- In3LaO6 in P-3m1, trigonal: r2SCAN density 6.57 g/cm3, energy relative to competing phases 173 meV per atom, crystal binding energy relative to isolated atoms 4.97 eV/atom
- Hf3P2S3 in C2/m, monoclinic: r2SCAN+rVV10 density 7.87 g/cm3, energy relative to competing phases 53 meV per atom, crystal binding energy relative to isolated atoms 6.08 eV/atom, density of states at the Fermi energy 0.36 per eV per atom
- La6Cr6O17 in C2: r2SCAN+U density 6.68 g/cm3, energy relative to competing phases 41 meV per atom
- SiSeF8 in P3, trigonal: r2SCAN+rVV10 density 2.97 g/cm3, energy relative to competing phases -10 meV per atom, crystal binding energy relative to isolated atoms 4.09 eV/atom